compound, system, theory, remark, result
the transition state of the gas-phase reaction CoCp(CO) + Si(OH)2(OSiH3)2 → CoH(OSi(OH)(OSiH3)2)Cp(CO), singlet path; second reactant: a molecular model of a geminal silanol; surface modeled: silica, ωB97X-D3(BJ), -, breaking hydrogen–oxygen bond distance 1.38 Å; Mayer bond order for the H-O bond being cleaved 0.26; r(Co–H) for the bond being formed 1.48 Å; Mayer bond order of the developing cobalt–hydrogen bond 0.61; r(Co–O) for the bond being formed 1.93 Å; Mayer bond order of the developing cobalt–oxygen bond 0.52
the transition state of the gas-phase reaction Ru(C6H6) + Si(OH)4 → RuH(OSi(OH)3)(C6H6), "singlet path; second reactant: a molecular model of a silanol, in a model with no Si-H; surface modeled: silica", ωB97X-D3(BJ), "another of the model's groups binds in the highest saddle, which may lie too low", breaking hydrogen–oxygen bond distance 1.20 Å; Mayer bond order for the H-O bond being cleaved 0.46; r(Ru–H) for the bond being formed 1.71 Å; Mayer bond order of the developing ruthenium–hydrogen bond 0.50; r(Ru–O) for the bond being formed 2.23 Å; Mayer bond order of the developing ruthenium–oxygen bond 0.30
the transition state of the gas-phase protolysis Rh(acac)(cod) + HI → Rh(cod)I + Hacac, "singlet path; Hacac: acetylacetone (enol), acac: acetylacetonate, cod: 1,5-cyclooctadiene", ωB97X-D3(BJ), -, r(H–O) for the bond being formed 1.13 Å; Mayer bond order of the developing hydrogen–oxygen bond 0.51
gas-phase reaction MoO2Br2 + B(OH)(OSiH3)2 → MoO(OB(OSiH3)2)(OH)Br2, second reactant: a molecular model of boron's hydroxyl; surface modeled: silica, ωB97X-D3(BJ), -, "hydrogen–oxygen distance across the broken bond in the product 4.08 Å; product Mayer bond order for the broken hydrogen–oxygen bond 0.00; r_Mo–O (new bond, product geometry) 1.85 Å; Mayer bond order of the new Mo-O bond in the product 0.95; r_H–O (new bond, product geometry) 0.97 Å; Mayer bond order of the new H-O bond in the product 0.92"